Formula  Symmetry  System  Theory  Remark  Result
Ti6C2O  P42/mnm  (001) surface, 9.2 Å film  DFT (PBEsol)  -  DOS near E_F (about ±0.2 eV) 0.847 states/eV per atom
Ti6RuFe (100)  I4/mmm  10.6 Å film  HSE06 hybrid DFT  -  DOS near E_F (about ±0.2 eV) 0.759 states/eV per atom
BaAuSn  P63/mmc  -  OFR2  -  DOS near E_F (about ±0.2 eV) 0.972 states/eV per atom
TiRh3  -  (111) film, about 13 Å thick, with Zn for the outermost Rh  HSE06 hybrid DFT  -  DOS near E_F (about ±0.2 eV) 0.405 states/eV per atom
MnPd10  C2/m  (001) surface, 11.8 Å film  r2SCAN+rVV10  -  DOS near E_F (about ±0.2 eV) 1.109 states/eV per atom; spin polarization near E_F -38.43 %; largest atomic spin magnetic moment 4.220 μ_B
Ti2Ni2Al  P4/mbm  (101) surface, 9.6 Å film  r2SCAN meta-GGA  -  DOS near E_F (about ±0.2 eV) 0.721 states/eV per atom
Co2NiCu2 (110)  I4mm  6.9 Å film  r2SCAN meta-GGA  -  DOS near E_F (about ±0.2 eV) 0.793 states/eV per atom; spin polarization near E_F -66.59 %; largest atomic spin magnetic moment 2.041 μ_B
Ca3Al2Si2 (010)  Immm  8.9 Å film  DFT (PBEsol)  doubtful  DOS near E_F (about ±0.2 eV) 0.538 states/eV per atom